AuInMg2S4 (space group I-42m, No. 121) | DFT (r2SCAN) | NN Mg–S separation: 2.45 Å | NN In–S separation: 2.47 Å | NN Au–S separation: 2.53 Å